Simulation summary

Crystal	Case	Method	Remark	O-O bond length [Å]	Highest harmonic wavenumber of the defect's atoms, with the host held [cm-1]	Mean Bader charge of that O [e]
molecule of O$_{2}$ occupying an interstice of an amorphous InGaZnO$_{4}$ network quenched at 270 kelvin per picosecond	charge -1, as a superoxide ion, with O bonded to In at 2.41 Å, In at 2.46 Å, and O bonded to In at 2.39 Å	r2SCAN	a learned potential made the glass	1.321	1172	-0.38